First-principles data

We ran PBEsol with the coupling to phonons on tetragonal Ba2Hg in I4/mmm and found that its Sommerfeld coefficient γ is 11.75 mJ/(mol K²).
When tetragonal Fe2RhPd in I4/mmm is calculated with DFT (r2SCAN), the spin polarisation of the current is 0.0 %, the lowest plasma frequency of any direction is 2.90 eV, the highest plasma frequency of any direction is 3.46 eV, the resistivity times mean free path is 13.2 10⁻¹⁶ Ω m², the resistivity times mean free path, along the best axis is 11.4 10⁻¹⁶ Ω m² and the resistivity times mean free path, along the worst axis is 19.0 10⁻¹⁶ Ω m².